compound & space group & method & cell volume per atom [A^3/atom] \\
\hline
AgNiPdSn & No. 156 & PET-OMat-S (machine-learned potential) & 19 \\
WGe2 (tungsten digermanide) & No. 139 & PET-MAD-S 1.6 (machine-learned potential) & 15 \\